hydroxylated monoclinic HfO2(001), with 7.6 bridging OH per nm², C atom (in C5H7O2; bonded to 3 H and C; one of 2 alike) of reacted acetylacetone (enol) (split into C5H7O2 (on Hf) and H (on O)), coverage 0.95 per nm² by r2SCAN ΔSCF on r2SCAN+rVV10 geometries (remark: not checked against measurements; other products may be lower) -> core-level C 1s binding-energy shift (relative to C bonded to 3 H and C in gaseous Hacac, 1.50 Å from its heavy neighbour) -1.01 eV, initial-state part of the C 1s shift (relative to C bonded to 3 H and C in gaseous Hacac, 1.50 Å from its heavy neighbour) 0.15 eV, final-state (screening) part of the C 1s shift (relative to C bonded to 3 H and C in gaseous Hacac, 1.50 Å from its heavy neighbour) -1.16 eV